First-principles data

Compound, Symmetry, Case, Method, Remark, Result
C(CHCH3)CHCHCHCH ring adsorbed on Ir(111), -, -, rev-vdW-DF2, this method missed its lab check, adsorption energy (negative if bound) -3.68 eV; formation energy (against CH4(g) and H2(g)) 4.59 eV
amorphous SiO2 with 4.1 OH per nm², -, "reaction O-[C6H15Si]* + HfCl4 → O-HfCl3* + [C6H15Si]Cl at a full inhibitor layer of butyl(dimethylamino)dimethylsilane (bound by SiMe2(nBu)(NMe2) + H* → SiC6H15* + C2H7N; 2.1 per nm²), 1.45 nm² cell", HSE06-D3(BJ)//r2SCAN+rVV10, not checked against measurements; one patch of a glass that a learned potential made; the slab has a lower form, transition-state energy (relative to the separated reactants) 1.21 eV; activation barrier (from the adsorbed state) 2.14 eV; reaction energy (from the separated reactants to the adsorbed products) 0.35 eV; reaction energy (from the separated reactants to the separated products) 0.72 eV
amorphous In-Ga-Zn oxide (In:Ga:Zn = 1:1:2), -, "O atom (bonded to 2 Ga and 2 Zn; 3.40 Å from the defect) at interstitial H (charge +1; as a hydroxyl; nearest metals Zn at 2.3 Å, Zn at 2.5 Å, Ga at 2.5 Å, In at 2.9 Å and Ga at 3.0 Å)", r²SCAN, "not checked against measurements; a learned potential made the glass; without the cell's charged background, about 0.2 eV higher per unit of positive charge; with the core hole its sign may differ", initial-state O 1s binding-energy shift (relative to its element's mean in the defect-free film) 0.13 eV; initial-state O 1s binding-energy shift (relative to the same atom without the defect) 0.11 eV
gaseous RhF2Cl, -, name: chlorodifluororhodium, ωB97M-V without VV10//ωB97X-D3(BJ), not checked against measurements, mean static electronic polarizability 7.65 Å³
zinc blende Al0.75Sc0.25N with Zr on 12.5% of the cation sites and compensating vacancies on 4.17% of the cation sites, -, "stress-free, one quasi-random Al28Sc12Zr6N48 cell", GGA-PBEsol, the same calculation in HSE06 missed its lab check, calculated band gap (counting any defect levels) 1.56 eV
4H-SiC(000-1) surface covered with H atoms, -, "neutral As atom on Si's site, 0.98 nm² supercell", HSE06-D3(BJ)//r2SCAN+rVV10, "r2SCAN+rVV10 missed its lab check; a state is metallic, and so sensitive to the k-mesh; a structure isn't fully relaxed; its electronic state is in doubt", segregation energy from the sixth atomic layer to the second atomic layer (negative if favourable) 0.23 eV
planar-constrained hexagonal h-Zn0.67Mg0.33O with 16.7% of the cations replaced by Be, -, "relaxed lattice parameters and positions (zero stress), one Zn24Mg16Be8O48 SQS, no configurational averaging", LDA, the same calculation in HSE06 missed its lab check, calculated band gap (counting any defect levels) 2.00 eV
silicon (Si), -, "Si vacancy, charge +1, spin 1/2, about D2d symmetry, nucleus: Si with 4 Si at 2.35 to 2.39 Å, 3.9 Å from the atom with the most spin, mean of 8 alike", r2SCAN on HSE06 geometries, the ground state is unsure; may not be the lowest state of this charge; not fully relaxed; not the lowest state that a search found; the isotropic part lacks core polarization, isotropic ²⁹Si hyperfine coupling a -10.3 MHz; axial ²⁹Si hyperfine coupling b (A∥ = a + 2b) -2.07 MHz
molybdenum trifluoride (MoF3), R-3c, -, optB88-vdW//rev-vdW-DF2, not checked against measurements; has imaginary modes; open d shells are described poorly without a U, harmonic enthalpy of formation at 298 K (from solid Mo and F2 gas at 1 bar) -2.384 eV/atom
rutile SnO2, P42/mnm, "Ge on Sn's site, neutral, 1e20 defects/cm³", PBEsol (partly with r2SCAN force constants) + T-matrix and Boltzmann transport, the same calculation in r2SCAN missed its lab check, mean phonon-defect scattering rate from the force-constant change alone (1.5 THz) 0.18 ns⁻¹; mean phonon-defect scattering rate from the force-constant change alone (2 THz) 0.63 ns⁻¹; mean phonon-defect scattering rate from the force-constant change alone (3 THz) 8.4 ns⁻¹; mean phonon-defect scattering rate from the force-constant change alone (4 THz) 13 ns⁻¹; mean phonon-defect scattering rate from the force-constant change alone (6 THz) 20 ns⁻¹; mean phonon-defect scattering rate from the force-constant change alone (8 THz) 48 ns⁻¹
amorphous In-Ga-Zn-O (In:Ga:Zn = 3:1:1), -, "O atom (neighbours Ga at 2.11 Å (which has 5 O), In at 2.16 Å (6 O), In at 2.17 Å (6 O), In at 2.28 Å (4 O); 3.07 Å from the defect) at an O vacancy (charge +1; the missing O was bonded to 4 In; nearest metals In at 2.1 Å, In at 2.2 Å, In at 2.6 Å, In at 2.6 Å and In at 3.7 Å)", HSE06 on r2SCAN geometries, a learned potential made the glass; the structure isn't a minimum in HSE06; it may ionize in a larger cell; this form is never the stable one in HSE06, net s spin on the atom (in its PAW sphere) 0.007 electrons; net p spin on the atom (in its PAW sphere) 0.041 electrons
elementary step CCHCHCCO* + * → CCHCHC* + CO* on Rh(211), -, -, harmonic transition-state theory on RPBE//rev-vdW-DF2, -, "log10 of the forward rate constant in s⁻¹ (200 °C) 6.5; log10 of the forward rate constant in s⁻¹ (300 °C) 7.7; log10 of the forward rate constant in s⁻¹ (400 °C) 8.5; log10 of the backward rate constant in s⁻¹ (300 °C, per site at unit coverages) -2.0"
an isolated pair of neutral Rh and Os atoms, -, "lowest electronic state found, classical scattering by the repulsive part of the potential, by centre-of-mass energy", scalar-relativistic PBE0, not checked against measurements, momentum-transfer cross section (at 100 eV) 4.80 Å²; momentum-transfer cross section (at 300 eV) 3.30 Å²; momentum-transfer cross section (at 1000 eV) 1.99 Å²; momentum-transfer cross section (at 3000 eV) 1.13 Å²
non-crystalline In-Zn oxide of metal composition In:Zn = 1:2, -, "Zn atom (bonded to 4 O at 1.91 to 2.02 Å) (the lower in coupling of 2 such), melt-quench model no. 1, without defects", HSE06 on r2SCAN geometries, "such values missed their lab check; a learned potential made the glass; the sign means little, as η is near 1", quadrupole coupling C_Q of ⁶⁷Zn -17.7 MHz
amorphous In-Ga-Zn-O (In:Ga:Zn = 5:1:6), -, "O atom (bonded to 2 In and 1 Zn; 3.11 Å from the defect) at an O vacancy holding one H (charge -1; as H on metal; the missing O was bonded to 1 In, 1 Ga and 2 Zn; nearest metals Zn at 2.0 Å, In at 2.1 Å, Zn at 2.3 Å, Ga at 2.4 Å and Zn at 2.9 Å)", HSE06 on r2SCAN geometries, "such values missed their lab check; a learned potential made the glass; it may ionize in a larger cell; metals trap two of the electrons, and in HSE06 such forms are almost never as stable as charge +1", quadrupole coupling C_Q of ¹⁷O 4.31 MHz
amorphous In-Ga-Zn-O (In:Ga:Zn = 1:3:6), -, "Zn atom (neighbours O at 1.92, 1.93 and 1.99 Å; H at 1.73 Å; nearest metal Zn at 2.88 Å; 1.73 Å from the defect) at interstitial H (charge 0; as H on metal; nearest metals Zn at 1.7 Å, Zn at 1.7 Å, Zn at 2.8 Å, Zn at 3.0 Å and Zn at 3.1 Å)", r²SCAN, a learned potential made the glass; the structure isn't a minimum in HSE06; the isotropic part lacks core polarization; this form is never the stable one in HSE06, isotropic ⁶⁷Zn hyperfine coupling -24.7 MHz; principal ⁶⁷Zn hyperfine value (smallest in size) -14.0 MHz; principal ⁶⁷Zn hyperfine value (middle in size) -28.3 MHz; principal ⁶⁷Zn hyperfine value (largest in size) -31.8 MHz